Calculated properties

DFT (LDA) predicts that the orthorhombic uranium monosilicide (010) surface [Pnma, no. 62] (7.0 Å film) (remark: doubtful) has a WF of 4.16 eV.
DFT (LDA) predicts that the monoclinic CsH<sub>2</sub>N (010) surface [P2<sub>1</sub>/m, no. 11] (10.4 Å film) has a theoretical lowest direct bandgap of 1.672 eV.
HSE12 predicts that a thin (001)-oriented layer of BiMnSe<sub>2</sub>Br (about 13 Å thick, with In for the outermost Bi) has a magnetic moment per atom of 0.80 μ_B/atom.
r²SCAN+D3(BJ) gives a N-on-O substitution (site 4 of 6) in orthorhombic Al<sub>4</sub>GeSiO<sub>10</sub> [Amm2, no. 38] (1 in 30) a theoretical HOMO-LUMO energy gap ΔE<sub>HL</sub> of 2.017 eV.